Calculations on holes in BaLa₂PdO₅ (P4/mbm, #127) with HSE06 + SOC (remark: The holes are so heavy that they may hop rather than move in bands, which the calculation assumes) yield a peak relaxation-time-normalized power factor at 300 K of 24 ×10¹⁰ W/(m K² s), a peak relaxation-time-normalized power factor at 600 K of 29 ×10¹⁰ W/(m K² s) and a peak relaxation-time-normalized power factor at 900 K of 28 ×10¹⁰ W/(m K² s).

With r2SCAN + SOC, we obtain for mobile electrons in La₂CrO₆ (C2/c, #15) (remark: The electrons are so heavy that they may hop rather than move in bands, which the calculation assumes) a peak relaxation-time-normalized power factor at 300 K of 12 ×10¹⁰ W/(m K² s).

Calculations on mobile electrons in Ba₃ScTe₅ (P6₃/mcm, #193) with r2SCAN + SOC (remark: The undoped crystal's own electrons and holes change the coefficient by 10 μV/K or more up to 10²¹ per cm³ at 300 K, up to 10²¹ at 600 K and up to 10²¹ at 900 K, and the second set's often at heavier doping and lower temperature too. Those values, of which some even have their sign reversed, hang on the overlap, and on giving electrons and holes the same relaxation time. r2SCAN can close a real gap. HSE06 gives these bands no gap) yield a peak relaxation-time-normalized power factor at 600 K of 0.0044 ×10¹⁰ W/(m K² s).

Calculations on holes in ordered ZnSe₀.₈S₀.₂ (P3m1, #156) with r2SCAN + SOC yield a maximum power factor divided by relaxation time at 300 K with a Seebeck coefficient magnitude of at least 100 μV/K of 2.6 ×10¹⁰ W/(m K² s) and a maximum power factor divided by relaxation time at 600 K with a Seebeck coefficient magnitude of at least 100 μV/K of 12 ×10¹⁰ W/(m K² s).

With HSE06 + SOC, we obtain for mobile electrons in Ca₂CuZn₂P₃ (P6₃/mmc, #194) a peak relaxation-time-normalized power factor at 300 K of 25 ×10¹⁰ W/(m K² s), a peak relaxation-time-normalized power factor at 600 K of 63 ×10¹⁰ W/(m K² s) and a peak relaxation-time-normalized power factor at 900 K of 98 ×10¹⁰ W/(m K² s).

With HSE06 + SOC, we obtain for mobile electrons in Sb₂Se₂S (R3̄m, #166) a maximum power factor divided by relaxation time at 900 K with a Seebeck coefficient magnitude of at least 100 μV/K of 17 ×10¹⁰ W/(m K² s).

Calculations on mobile electrons in Ba₄OCl₆ (P6₃mc, #186) with HSE06 + SOC yield a peak relaxation-time-normalized power factor at 300 K of 4.9 ×10¹⁰ W/(m K² s).

Calculations on holes in Ba₂Sn (Pnma, #62) with HSE06 + SOC yield a maximum power factor divided by relaxation time at 300 K with a Seebeck coefficient magnitude of at least 100 μV/K of 3.7 ×10¹⁰ W/(m K² s) and a maximum power factor divided by relaxation time at 600 K with a Seebeck coefficient magnitude of at least 100 μV/K of 12 ×10¹⁰ W/(m K² s).

With HSE06 + SOC, we obtain for holes in CaInF₅ (C2/c, #15) a peak relaxation-time-normalized power factor at 300 K of 16 ×10¹⁰ W/(m K² s), a peak relaxation-time-normalized power factor at 600 K of 19 ×10¹⁰ W/(m K² s) and a peak relaxation-time-normalized power factor at 900 K of 19 ×10¹⁰ W/(m K² s).

Calculations on mobile electrons in Bi₄GeTe₆S (P3̄m1, #164) with r2SCAN + SOC (remark: The undoped crystal's own electrons and holes change the coefficient by 10 μV/K or more up to 10¹⁹ per cm³ at 300 K, up to 10¹⁹ at 600 K and up to 10²⁰ at 900 K, and the second set's often at heavier doping and lower temperature too. Those values hang on the gap, and on giving electrons and holes the same relaxation time. r2SCAN can close a real gap. HSE06 gives these bands a gap of 0.06 eV) yield a peak relaxation-time-normalized power factor at 300 K of 2.1 ×10¹⁰ W/(m K² s), a peak relaxation-time-normalized power factor at 600 K of 8.2 ×10¹⁰ W/(m K² s) and a peak relaxation-time-normalized power factor at 900 K of 16 ×10¹⁰ W/(m K² s).

Calculations on electrons in Bi3O2S3 (I4/mmm) with r2SCAN + SOC (remark: The undoped crystal's own electrons and holes change the coefficient by 10 μV/K or more up to 10¹⁹ per cm³ at 300 K, up to 10¹⁹ at 600 K and up to 10²⁰ at 900 K, and the second set's often at heavier doping and lower temperature too. Those values hang on the gap, and on giving electrons and holes the same relaxation time. r2SCAN usually makes a gap too narrow. HSE06 gives these bands a gap of 0.36 eV) yield a peak relaxation-time-normalized power factor at 300 K of 8.8 ×10¹⁰ W/(m K² s), a peak relaxation-time-normalized power factor at 600 K of 14 ×10¹⁰ W/(m K² s) and a peak relaxation-time-normalized power factor at 900 K of 30 ×10¹⁰ W/(m K² s).

With HSE06 + SOC, we obtain for holes in GeSb₄S₇ (P2₁/m, #11) a maximum power factor divided by relaxation time at 300 K with a Seebeck coefficient magnitude of at least 100 μV/K of 5.7 ×10¹⁰ W/(m K² s).